First-principles data

NiBa3O4 (R-3c, no. 167), uniaxial strain ε = -1% along [0001]
functional: r²SCAN
average transverse strain: 0.229 %

C2H4Sb4 (P2_1/c, no. 14)
functional: rVV10
atomic volume: 18.5 Å3/atom